Simulation summary

| compound | space group | expt. | theory | result |
|---|---|---|---|---|
| hexagonal ZIS | P-3m1 | ZnIn2S4 ((III)a layered polytype, R3m): density 4.38 g/cm³ | r2SCAN+rVV10 | volumetric mass density 4.34 g/cc; decomposition energy (negative if stable) 83 meV/atom; crystal binding energy relative to isolated atoms 3.51 eV per atom |
| GaPbBi | I4mm | - | r2SCAN+rVV10 | volumetric mass density 10.06 g/cc; decomposition energy (negative if stable) 134 meV/atom; crystal binding energy relative to isolated atoms 2.76 eV per atom; electronic DOS g(E_F) 0.44 per eV per atom |
| monoclinic ScFe10Si2 | C2/m | - | r²SCAN | volumetric mass density 6.75 g/cc; decomposition energy (negative if stable) 33 meV/atom; crystal binding energy relative to isolated atoms 4.81 eV per atom; electronic DOS g(E_F) 0.62 per eV per atom |
| Y4O4S3 | Amm2 | - | r²SCAN | volumetric mass density 4.61 g/cc; decomposition energy (negative if stable) 27 meV/atom; crystal binding energy relative to isolated atoms 6.51 eV per atom |
| BaMnV2O8 | C2/c | - | r2SCAN+U | volumetric mass density 3.98 g/cc; decomposition energy (negative if stable) -3 meV/atom |
| hexagonal Zr4AlN2 | P6_3/mmc | - | r²SCAN | volumetric mass density 6.07 g/cc; decomposition energy (negative if stable) 103 meV/atom; crystal binding energy relative to isolated atoms 6.37 eV per atom; electronic DOS g(E_F) 0.40 per eV per atom |
| CdSiP2 | I-42d | density 4 g/cm³ (chalcopyrite) | r²SCAN | volumetric mass density 3.96 g/cc; decomposition energy (negative if stable) -114 meV/atom; crystal binding energy relative to isolated atoms 3.42 eV per atom |
| hexagonal Zr4InN2 | P6_3/mmc | - | r²SCAN | volumetric mass density 7.05 g/cc; decomposition energy (negative if stable) 36 meV/atom; crystal binding energy relative to isolated atoms 6.23 eV per atom; electronic DOS g(E_F) 0.68 per eV per atom |
| karrooite (magnesium dititanate) | Cmcm | density 3.58 g/cm³ | r2SCAN+rVV10 | volumetric mass density 3.68 g/cc; decomposition energy (negative if stable) 8 meV/atom; crystal binding energy relative to isolated atoms 6.55 eV per atom |
| hexagonal TmGaO3 | P6_3cm | - | HSE06 | volumetric mass density 8.03 g/cc; decomposition energy (negative if stable) 14 meV/atom |
| orthorhombic AuSbSe | Pca2_1 | - | r2SCAN+rVV10 | volumetric mass density 8.46 g/cc; decomposition energy (negative if stable) 31 meV/atom; crystal binding energy relative to isolated atoms 3.24 eV per atom |
| orthorhombic Sc4P3S | Cmmm | - | r2SCAN+rVV10 | volumetric mass density 3.44 g/cc; decomposition energy (negative if stable) 2 meV/atom; crystal binding energy relative to isolated atoms 5.70 eV per atom; electronic DOS g(E_F) 0.21 per eV per atom |
| hexagonal LiHg3 | P6_3/mmc | - | r²SCAN | volumetric mass density 11.77 g/cc; crystal binding energy relative to isolated atoms 0.94 eV per atom; electronic DOS g(E_F) 0.27 per eV per atom |
| tetragonal ZrTaN | P4/nmm | - | r²SCAN | volumetric mass density 10.95 g/cc; decomposition energy (negative if stable) 33 meV/atom; crystal binding energy relative to isolated atoms 7.42 eV per atom; electronic DOS g(E_F) 0.47 per eV per atom |
| K6MgTe4 | P63mc | - | r2SCAN+rVV10 | volumetric mass density 2.95 g/cc; decomposition energy (negative if stable) -27 meV/atom; crystal binding energy relative to isolated atoms 2.82 eV per atom |
| SrCrReO6 | P312 | - | r²SCAN | volumetric mass density 5.78 g/cc; decomposition energy (negative if stable) 41 meV/atom; crystal binding energy relative to isolated atoms 5.67 eV per atom |